First-principles data

According to r2SCAN meta-GGA, CoPd2Pt2 (No. 10) has a ρ_calc of 15.12 g/cm^3, a ΔE vs. competing phases of 44 meV atom⁻¹, a cohesion energy of 4.92 eV per atom and a DOS at EF of 0.79 per eV per atom.
According to r2SCAN+rVV10, MoGa6Al7Sb6As7Cl (R3) has a ρ_calc of 4.58 g/cm^3, a ΔE vs. competing phases of 255 meV atom⁻¹, a cohesion energy of 3.43 eV per atom and a DOS at EF of 0.01 per eV per atom.
At the r2SCAN meta-GGA level, Cr3B4 (No. 71) shows a ρ_calc of 5.77 g/cm^3, a ΔE vs. competing phases of 11 meV atom⁻¹, a cohesion energy of 5.41 eV per atom and a DOS at EF of 0.44 per eV per atom. As measured, it has a density of 5.8 g/cm³ (orthorhombic, D7b type, calculated from lattice constants).
At the r2SCAN meta-GGA level, W3ReSi8 (P4/mmm) shows a ρ_calc of 10.01 g/cm^3, a cohesion energy of 6.03 eV per atom and a DOS at EF of 0.167 per eV per atom.
At the r2SCAN meta-GGA level, Tb3Cu3AlSi2 (No. 36) shows a ρ_calc of 7.30 g/cm^3, a ΔE vs. competing phases of 41 meV atom⁻¹ and a DOS at EF of 0.30 per eV per atom.
At the r2SCAN meta-GGA level, Be26PdS27 (F-43m) shows a ρ_calc of 2.52 g/cm^3, a ΔE vs. competing phases of 43 meV atom⁻¹ and a cohesion energy of 4.52 eV per atom.
According to r2SCAN meta-GGA, Ta7Nb2Te (P21/c) has a ρ_calc of 12.88 g/cm^3, a ΔE vs. competing phases of 56 meV atom⁻¹, a cohesion energy of 7.14 eV per atom and a DOS at EF of 1.05 per eV per atom.
At the r2SCAN meta-GGA level, Ta22TlGa5SnC16 (No. 160) shows a ρ_calc of 13.39 g/cm^3, a ΔE vs. competing phases of 30 meV atom⁻¹, a cohesion energy of 7.63 eV per atom and a DOS at EF of 0.30 per eV per atom.
At the r2SCAN meta-GGA level, Th8C4O (P3m1) shows a ρ_calc of 10.31 g/cm^3, a cohesion energy of 6.92 eV per atom and a DOS at EF of 0.568 per eV per atom.
According to r2SCAN+rVV10, CuInSiS4 (No. 82) has a ρ_calc of 3.72 g/cm^3, a ΔE vs. competing phases of -11 meV atom⁻¹ and a cohesion energy of 4.11 eV per atom.
According to LAK, Sr21Zn41Si3P40 (P3) has a ρ_calc of 4.34 g/cm^3 and a ΔE vs. competing phases of 27 meV atom⁻¹.
According to r2SCAN meta-GGA, barium cyanamide (No. 166) has a ρ_calc of 3.60 g/cm^3, a ΔE vs. competing phases of 10 meV atom⁻¹ and a cohesion energy of 5.74 eV per atom. When BaCN2 (orthorhombic, Pn21a or Pnma) is measured, the density is 3.11 g/cm³ (single crystal, X-ray density, X-ray diffraction).
According to r2SCAN meta-GGA, ordered Hf0.5Zr0.5NCl (No. 160) has a ρ_calc of 5.73 g/cm^3, a ΔE vs. competing phases of 1 meV atom⁻¹ and a cohesion energy of 6.16 eV per atom.
At the r2SCAN meta-GGA level, FePtAl2 (No. 123) shows a ρ_calc of 9.46 g/cm^3, a ΔE vs. competing phases of 99 meV atom⁻¹, a cohesion energy of 5.05 eV per atom and a DOS at EF of 0.27 per eV per atom.
According to r2SCAN+U, CuIn11W12O48 (No. 8) has a ρ_calc of 8.21 g/cm^3 and a ΔE vs. competing phases of 27 meV atom⁻¹.
At the r2SCAN meta-GGA level, ZrCo4B4 (No. 86) (no spin) shows a ρ_calc of 7.50 g/cm^3, a cohesion energy of 5.92 eV per atom and a DOS at EF of 0.311 per eV per atom.